Computed values

At the r2SCAN+rVV10 level, KLi<sub>2</sub>BaBi<sub>2</sub>Te<sub>2</sub> in P4mm shows a density of 5.58 g/cm³, an energy above competing phases of 57 meV/atom, a cohesive energy of 3.12 eV/atom and a states at Fermi level of 0.21 per eV per atom.
At the r2SCAN+rVV10 level, NdSb2 in Cmce shows a density of 7.34 g/cm³, an energy above competing phases of 2 meV/atom and a states at Fermi level of 0.25 per eV per atom.
At the r²SCAN level, Zr<sub>4</sub>Mo in P-1 shows a density of 7.17 g/cm³, an energy above competing phases of 86 meV/atom, a cohesive energy of 5.63 eV/atom and a states at Fermi level of 1.11 per eV per atom.
According to r2SCAN+rVV10, rhombohedral YOF in R-3m has a density of 5.28 g/cm³, an energy above competing phases of -31 meV/atom and a cohesive energy of 6.96 eV/atom. When YOF (R-3m) is measured, the density is 5.23 g/cm³ (rhombohedral, powder, X-ray density, X-ray diffraction).
At the r²SCAN level, Sc<sub>4</sub>TiTaMo<sub>4</sub>C<sub>10</sub> in P2/m shows a density of 6.89 g/cm³, an energy above competing phases of 12 meV/atom, a cohesive energy of 6.93 eV/atom and a states at Fermi level of 0.54 per eV per atom.
At the GGA-PBEsol level, CaNi2As2 in I4/mmm shows a density of 6.38 g/cm³, an energy above competing phases of -34 meV/atom and a states at Fermi level of 0.47 per eV per atom.
At the r²SCAN level, MgAs<sub>2</sub> in I4<sub>1</sub>22 shows a density of 3.98 g/cm³, an energy above competing phases of 46 meV/atom and a cohesive energy of 2.91 eV/atom.
According to r2SCAN+rVV10, CdTe4 in P3121 has a density of 6.41 g/cm³ and a cohesive energy of 2.42 eV/atom.
At the r²SCAN level, NiGa<sub>12</sub>O<sub>19</sub> in R-3 shows a density of 5.97 g/cm³, an energy above competing phases of 17 meV/atom and a cohesive energy of 4.92 eV/atom.
According to r2SCAN+U, FeAl(BO3)2 in R-3 has a density of 3.93 g/cm³ and an energy above competing phases of 5 meV/atom.
At the r²SCAN level, NdY2Ta3O12 in C2/c shows a density of 7.73 g/cm³ and an energy above competing phases of 9 meV/atom.
At the r²SCAN level, TaFe<sub>2</sub>Ru<sub>9</sub>Ga<sub>2</sub>Al<sub>4</sub> in C2/m shows a density of 9.91 g/cm³, an energy above competing phases of 16 meV/atom, a cohesive energy of 5.73 eV/atom and a states at Fermi level of 0.66 per eV per atom.
According to r²SCAN, LiAg<sub>11</sub>Au<sub>4</sub> in I4/mmm has a density of 12.00 g/cm³, an energy above competing phases of 9 meV/atom, a cohesive energy of 3.03 eV/atom and a states at Fermi level of 0.25 per eV per atom.
According to r²SCAN, GaAlSnO<sub>5</sub> in Cm has a density of 4.89 g/cm³, an energy above competing phases of 98 meV/atom and a cohesive energy of 5.25 eV/atom.
According to r2SCAN+D4, (BF3)(SeOF2)(CF4)2 in P1 has a density of 2.41 g/cm³ and an energy above competing phases of 41 meV/atom.
At the GGA-PBEsol level, Nb2MoSe in P4/nmm shows a density of 8.43 g/cm³, an energy above competing phases of 97 meV/atom and a states at Fermi level of 0.71 per eV per atom.
According to r2SCAN+U, Sr<sub>3</sub>CuO<sub>4</sub>F in P4/mbm has a density of 5.31 g/cm³ and an energy above competing phases of 6 meV/atom.
At the r²SCAN level, GdFeNi4 in Pmma shows a density of 9.01 g/cm³, an energy above competing phases of 10 meV/atom, a cohesive energy of 4.81 eV/atom and a states at Fermi level of 0.59 per eV per atom.
According to r²SCAN, Co<sub>2</sub>Mn<sub>7</sub>N<sub>9</sub> in C2/m has a density of 6.56 g/cm³, an energy above competing phases of 45 meV/atom, a cohesive energy of 4.59 eV/atom and a states at Fermi level of 0.23 per eV per atom.
At the r²SCAN level, ScHf<sub>4</sub>Tc<sub>3</sub>O in P4/mmm shows a density of 11.82 g/cm³, an energy above competing phases of 20 meV/atom, a cohesive energy of 6.72 eV/atom and a states at Fermi level of 0.67 per eV per atom.
According to r²SCAN, NbSiN<sub>3</sub> in C2/m has a density of 5.00 g/cm³ and a cohesive energy of 6.10 eV/atom.
According to r²SCAN, AgCuSb2Se4 in C2/c has a density of 5.92 g/cm³, an energy above competing phases of 9 meV/atom and a cohesive energy of 2.98 eV/atom.
At the r2SCAN+rVV10 level, IrGe2 in Cmce shows a density of 11.48 g/cm³, an energy above competing phases of 36 meV/atom, a cohesive energy of 5.47 eV/atom and a states at Fermi level of 0.33 per eV per atom.
According to r2SCAN+rVV10, K2NaSbSe2S2 in Fmm2 has a density of 3.34 g/cm³, an energy above competing phases of 4 meV/atom and a cohesive energy of 3.18 eV/atom.
According to r²SCAN, K2CuVSe2S2 in Fdd2 has a density of 3.25 g/cm³, an energy above competing phases of 19 meV/atom and a cohesive energy of 3.77 eV/atom.
According to r²SCAN, LiBiS<sub>2</sub> in I4<sub>1</sub>/amd has a density of 5.38 g/cm³, an energy above competing phases of 12 meV/atom and a cohesive energy of 3.28 eV/atom.
According to r²SCAN, Ra<sub>2</sub>SiO<sub>4</sub> in P-3m1 has a density of 7.04 g/cm³, an energy above competing phases of 95 meV/atom and a cohesive energy of 5.78 eV/atom.
According to r²SCAN, Ti2B2C in R-3m has a density of 4.68 g/cm³, an energy above competing phases of 9 meV/atom, a cohesive energy of 6.93 eV/atom and a states at Fermi level of 0.10 per eV per atom.
According to r²SCAN, AgGa<sub>2</sub>Si<sub>2</sub>As<sub>5</sub> in C2 has a density of 5.02 g/cm³, an energy above competing phases of 45 meV/atom and a cohesive energy of 3.42 eV/atom.
At the r2SCAN+rVV10 level, Y3Te2Se2 in Cmmm shows a density of 5.40 g/cm³, an energy above competing phases of 15 meV/atom, a cohesive energy of 5.26 eV/atom and a states at Fermi level of 0.29 per eV per atom.
At the r²SCAN level, BiInS<sub>2</sub> in R-3m shows a density of 6.13 g/cm³, an energy above competing phases of 169 meV/atom, a cohesive energy of 3.05 eV/atom and a states at Fermi level of 0.00 per eV per atom.
According to r2SCAN+rVV10, 1T-MoS<sub>2</sub> has a density of 4.96 g/cm³, an energy above competing phases of 293 meV/atom, a cohesive energy of 4.75 eV/atom and a states at Fermi level of 0.36 per eV per atom. Experimentally, MoS2 (2H, P63/mmc) has a density of 4.9 g/cm³. Experimentally, MoS2 (P63/mmc) has a cohesive energy of 5.18 eV per atom.